Calculated properties

rhombohedral dibismuth tritelluride in No. 166, -3% uniaxial strain along [11-20]
functional: rev-vdW-DF2
remark: without LO-TO splitting
highest-frequency Γ mode without LO–TO splitting: 141 cm^-1
experiment: unstrained Bi2Te3 (R-3m): highest zone-centre phonon = 134 cm⁻¹ (single crystal, 298 K, A1g Raman mode, bulk, Raman spectroscopy)